Ru(10-11) with adsorbed NH₂NH; r2SCAN+rVV10//rev-vdW-DF2 (remark: the same calculation in rev-vdW-DF2 missed its lab check); formation energy w.r.t. NH₃(g) + H₂(g) -0.16 eV
Cu(111) with adsorbed CHCHCCHCO; RPBE//rev-vdW-DF2 (remark: the same calculation in rev-vdW-DF2 missed its lab check); formation energy E_f with respect to gaseous CH₄, H₂O and H₂ 9.91 eV